interstitial-type H defect near the interface of a monoclinic ZrO₂(001) layer on non-crystalline SiO₂, 0.4 Å into the amorphous SiO2 from interface 1, bonded to 1 O at charge +1, bonded to 2 Zr at charge -1; TASK (remark: one site in one model; a metastable level in HSE06; the H stays a proton, with its electrons on the stack's own atoms; its depth differs with its charge; the same calculation in HSE06 missed its lab check); Et − EV (0/-1, m-ZrO₂) 2.75 eV